DFT results

When TeS [P3121] is calculated with r²SCAN+rVV10, the shear modulus is 11 GPa and the Young's modulus is 28 GPa.

When Po4O4(SeO3)(TeO3)3 [P1] is calculated with r²SCAN+rVV10, the shear modulus is 29 GPa and the Young's modulus is 76 GPa.

We ran DFT-r2SCAN on Zr3Mo2N6 [P-6m2] and found that its shear modulus is 132 GPa and its Young's modulus is 343 GPa.

We ran DFT-r2SCAN on LiCuSnS3 [Cc] and found that its shear modulus is 22 GPa and its Young's modulus is 57 GPa.

We ran DFT-r2SCAN on Al2BN3 [Cmc2_1] and found that its shear modulus is 167 GPa and its Young's modulus is 411 GPa.

We ran DFT-r2SCAN on Cu8ZnSi [I4/mmm] and found that its shear modulus is 46 GPa and its Young's modulus is 125 GPa.

When HfTi2B6 [R-3m] is calculated with DFT-r2SCAN, the shear modulus is 258 GPa and the Young's modulus is 581 GPa.

We ran r²SCAN+rVV10 on Ba(O2)2 [P6_3/mmc] and found that its shear modulus is 16 GPa and its Young's modulus is 45 GPa.

When NiSc8In22TcS48 [R3] is calculated with DFT-r2SCAN, the shear modulus is 30 GPa and the Young's modulus is 80 GPa.

When SiTe2 [I4_1/a] is calculated with r²SCAN+rVV10, the shear modulus is 2 GPa and the Young's modulus is 6 GPa.

When LiZnAlTeO6 [Pna2_1] is calculated with DFT-r2SCAN, the shear modulus is 44 GPa and the Young's modulus is 120 GPa.

When RhCu12Ga3 [P4/mmm] is calculated with DFT-r2SCAN, the shear modulus is 52 GPa and the Young's modulus is 142 GPa.